Simulation summary

Q: What does r2SCAN+rVV10//rev-vdW-DF2 give for the reaction Rh(CH2CHCHCH2)(Cp)* → Rh(cyclo[CCHCHCHCH])(CH2CHCHCH2)* + H* on Rh(111) precovered with 7.6 CO per nm² (lateral cell area: 1.57 nm²) (remark: the same calculation in rev-vdW-DF2 missed its lab check on clean surfaces' barriers; the barrier may be too low, as DFT didn't follow the whole path; the slab's lower magnetic state isn't used)?
A: The energy of the transition state relative to the gas-phase reactant is -2.32 eV and the energy of the transition state less that on the clean surface, both relative to the gas is 0.42 eV.

Task: estimate the RPBE//rev-vdW-DF2 result for CH3CH(CH3)NCCH3(ads) → CH3CH(CH3)NCCH2(ads) + H(ads) on Al/Cu-terminated η2-CuAl(001) in the b < c < a axis setting (remark: not checked against measurements).
Answer: reaction energy (each species adsorbed separately) 0.33 eV

Task: estimate the rev-vdW-DF2 result for CH3CHO on Ni(111).
Answer: zero-point energy change on adsorption 0.04 eV, net Bader charge on the adsorbate -0.46 e, work function change on adsorption (one adsorbate per 0.85 nm²) -0.55 eV and highest harmonic wavenumber of the adsorbate 3018 cm-1

Task: estimate the harmonic transition-state theory on rev-vdW-DF2 result for bond scission in SiI3* yielding SiI2* + I* on hexagonal MoSi2(10-11) terminated by Si atoms (remark: this method missed its lab check on barriers; the surface itself rearranges; an adsorbate has partly split; further bonds break past the saddle).
Answer: log10 of the forward rate constant in s⁻¹ (200 °C) 12.3, log10 of the forward rate constant in s⁻¹ (300 °C) 12.4 and log10 of the forward rate constant in s⁻¹ (400 °C) 12.4

Q: What does G0W0@ωB97X-D3(BJ)//ωB97X-D3(BJ) give for gaseous GeI (name: iodogermylidyne radical) (remark: not checked against measurements)?
A: The binding energy of occupied level 7 (counted from the highest, with levels of like energy grouped) is 16.1 eV and the binding energy of occupied level 8 (counted from the highest, with levels of like energy grouped) is 21.3 eV.

Q: What does r2SCAN on HSE06 geometries give for a cadmium-on-indium substitution (Cd_{In}) in c-indium oxide (charge 0, spin 1/2, on the In site with 6 O at a mean 2.19 Å, about C2 symmetry, nucleus: Cd with 6 O at 2.14 to 2.35 Å, part of the defect, 2.14 Å from the atom with the most spin) (remark: the isotropic part lacks core polarization)?
A: The isotropic ¹¹¹Cd hyperfine coupling a is 437 MHz and the axial ¹¹¹Cd hyperfine coupling b (A∥ = a + 2b) is 49.9 MHz.

Q: What does r2SCAN give for a gold-on-titanium substitution (Au_{Ti}) in cubic strontium titanate (remark: the spin is unsure)?
A: The unpaired electrons (charge +1) is 0.0, the unpaired electrons (charge 0) is 1, the unpaired electrons (charge -3) is 0.0 and the local moment on the Au atom (charge 0, in its PAW sphere) is 0.40 μB.

Task: estimate the r2SCAN+rVV10 result for the reaction Si-CH3 + HBr → Si-Br + CH4 of one molecule with one Si-CH3 bond in porous low-k organosilicate glass (SiCOH) with two methyl groups per three Si atoms (simulated as Si27C18O45H54) (after the molecule has cleaved one typical 1.84 Å bond between the attacked Si center with 3 O and 1 C ligands and a leaving C connected to 3 H and 1 Si at 110, 111 and 111 degrees to that bond) (remark: the glass is a bond-switching model).
Answer: distance from the attacked Si to the molecule's Br 2.20 Å

Q: What does r2SCAN give for a mercury-on-titanium substitution (Hg_{Ti}) in rutile titanium dioxide (P4_2/mnm) (total magnetic moment 0 μB for q = +2 and 1 μB for q = +1) (remark: one charge is never the lowest (negative U); depends on the cell's size; such values missed their lab check)?
A: The emission width at 0 K (electron capture at charge +2) is 0.55 eV.

Task: estimate the PBEsol ΔSCF on r2SCAN geometries result for the chlorine-strontium pair (Cl_{O}–Sr_{Zr}) in baddeleyite (zirconia) (charge +3, on the O site with 3 Zr at 2.05 to 2.16 Å, atom: Cl with 4 O at 1.71 to 2.11 Å, 3 Zr at 2.55 to 3.11 Å and 1 Sr at 3.09 Å, part of the defect) (remark: such values missed their lab check, which had only other elements).
Answer: core-level Cl 2p binding-energy shift (relative to Cl on O's site at charge +1) 4.03 eV

Q: What does r2SCAN molecular dynamics give for a recoiling Si atom in Si2N2O (sinoite structure, axes c < b < a, bonded to 3 N and 1 O, 200-atom cell at 0 K, kicked along [0.4 -1 0.14], 32° from pointing at a bonded neighbour, on a line that passes 0.5 Å from the Si atom 3.0 Å ahead, one trajectory after a recoil of 56.3 eV)?
A: The potential energy over the perfect crystal's (at 413.24 fs) is 16.78 eV.

Q: What does r2SCAN+rVV10 on rescaled r2SCAN geometries give for the bound vacancy–helium pair in tantalum (Ta) (P4_2/mnm) (most stable of the nonequivalent Ta vacancy sites, He neighboring 2 Ta) (remark: not checked against measurements)?
A: The binding energy of interstitial He to the vacancy (positive if they attract, without zero-point energy) is 1.48 eV and the binding energy of interstitial He to the vacancy (positive if they attract, with zero-point energy from r2SCAN) is 1.50 eV.

Q: What does B3LYP-D4/C-PCM with 12 explicit outer waters give for [Mg(C2H5O7P2)(H2O)4]⁻ in aqueous solution (octahedral, singlet, ligand bound by 2 phosphoryl O, protonated at alcohol O and phosphoryl O; ligand, in any protonation state: 1-hydroxyethane-1,1-diphosphonate)?
A: The mean bond length from Mg to the ligand's phosphoryl O is 2.065 Å, the mean bond length from Mg to water is 2.115 Å, the number of hydrogen bonds donated to the outer waters is 6 and the number of hydrogen bonds accepted from the outer waters is 10.

Q: What does B3LYP-D4/C-PCM give for Si nitride Si-N scission by HF (Si(NH2)3-NH2 cluster, aqueous phase) (4 additional explicit water molecules, 1 M etchant, associative mechanism) (remark: this method missed its lab check; ωB97M-V's Si-N barriers are far below those from measured etch rates)?
A: The Gibbs energy rise at 25 °C (between the two points that set ωB97M-V's barrier) is 14.0 kJ/mol.

Q: What does RPBE//rev-vdW-DF2 give for ZrCpCl3* + AlCl2* → ZrCpCl2* + AlCl3* on Al-terminated D0_23-ZrAl3(110) (remark: no saddle was found on the path)?
A: The energy of the proposed path's top above the separately adsorbed reactants is 0.25 eV.

Task: estimate the r2SCAN result for a lithium-on-gallium substitution (Li_{Ga}) in AlGa3P4 (P-43m) (chemically ordered alloy).
Answer: distance from the Li atom to its nearest neighbour, P (charge -1) 2.36 Å, displacement of the Li atom from the lattice site (charge -1) 0.06 Å, distance from the Li atom to its nearest neighbour, P (charge -2) 2.36 Å and displacement of the Li atom from the lattice site (charge -2) 0.01 Å

Task: estimate the r2SCAN ΔSCF on r2SCAN+rVV10 geometries result for an Al atom (in CH3Al; bonded to C, and to N of the surface) of the adsorbed product of the step AlMe2* → AlMe* + Me* (earlier: AlMe3 monomer dissociates at its bond to Me) on bare TiN(100) (coverage 0.86 per nm²) (remark: its lab check passed, but had no case like this; the program warned about the relaxation's electronic state; its calibration, in a metal, may not carry over; the product may have lower forms).
Answer: core-level Al 2p3/2 binding energy (from the Fermi level, calibrated to one measured line) 72.29 eV

Q: What does r2SCAN on r2SCAN+rVV10 geometries give for a surface Ge atom (bonded to 3 Ge, and to W of the adsorbate; 0.4 Å below the adsorbate-free surface's top heavy atom; one of 2 alike) beside the adsorbed product of the step WF5* → WF4* + F* (earlier: WF6 dissociates at its bond to F) on p(2×2) asymmetric-dimer reconstruction of clean Ge(100) (adsorbate coverage of 0.78 per nm²) (remark: the product may have lower forms; less sure, as electrons probably drifted into a level that the hole pulls down)?
A: The Bader charge of Ge (with the core hole, counting its charge) is -0.34 e.

Task: estimate the RPBE result for Nb segregant at the coincidence interface between Mo(110) and β-Si3N4(0001) (1 solute per 1.05 nm², 15:2 surface unit cell match, twist angle 19.5°, Si3N4 strain 3.6% and 1.5%) (remark: the same calculation in r2SCAN missed its lab check; an idealized interface, with no sites tried inside the Si3N4; the fracture surfaces are metastable; the parted face has a broken bond, near which the guest sits; includes a transfer of charge that parted faces wouldn't have).
Answer: Rice-Wang change in the work of separation per solute atom (negative if embrittling) (solute on the Si3N4 fracture surface) -0.36 eV

Q: What does G0W0@ωB97X-D3(BJ)//ωB97X-D3(BJ) give for gaseous Co(CO)2(NO)(py) (name: dicarbonyl(nitrosyl)(pyridine)cobalt) (remark: not checked against measurements; spin-contaminated)?
A: The binding energy of occupied level 25 (counted from the highest, with levels of like energy grouped) is 16.3 eV, the binding energy of occupied level 26 (counted from the highest, with levels of like energy grouped) is 16.9 eV, the binding energy of occupied level 27 (counted from the highest, with levels of like energy grouped) is 17.0 eV, the binding energy of occupied level 28 (counted from the highest, with levels of like energy grouped) is 18.5 eV, the binding energy of occupied level 29 (counted from the highest, with levels of like energy grouped) is 18.6 eV and the binding energy of occupied level 30 (counted from the highest, with levels of like energy grouped) is 18.8 eV.

Task: estimate the r2SCAN-D4//ωB97X-D3(BJ) result for the addition reaction CrO2Cl2 + BCl3 → CrO(BCl2O)Cl3 in the gas phase (remark: not checked against measurements; part of the path wasn't followed, so the barrier may be higher).
Answer: transition-state enthalpy at 298 K (relative to the separated reactants, singlet path, step 2 of 2) 34.5 kJ/mol

Q: What does RPBE on r2SCAN geometries give for substitutional Ga solute on the Pt site at a coherent (111) twin boundary in platinum (Pt) (Fm-3m) (remark: not checked against measurements)?
A: The segregation energy (on the site nearest the fault plane, negative if bound) is 0.001 eV and the segregation energy (on the lowest site near the fault, negative if bound) is -0.009 eV.

Task: estimate the PBEsol result for the band of the Si-N stretch of NH2 bonded to Hf and Si (the lower in wavenumber of 2 such; 2 modes per cell) at the reacting site before the step N-HfCl2(NH2)* + NH3 → N-HfCl(NH2)2* + HCl (earlier: HfCl4 binds at N-H and loses Cl as HCl, then NH3 replaces the grafted group's Cl with NH2, releasing HCl) on β-Si3N4(0001) surface terminated with 6.0 NH2 and 6.0 NH per nm² (A_cell = 1.5 nm²).
Answer: mean length of the stretching bonds 1.775 Å

Task: estimate the rev-vdW-DF2//r2SCAN+rVV10 result for the reaction WCl4* → WCl3* + Cl* (further dissociation; following WCl5 → WCl4* + Cl*; the grafted W is bonded to four Al of the surface) on clean Al(111) (lateral cell area of 1.10 nm²) (remark: not checked against measurements).
Answer: reaction energy 0.54 eV and reaction energy (to the product, at the best site found) -0.49 eV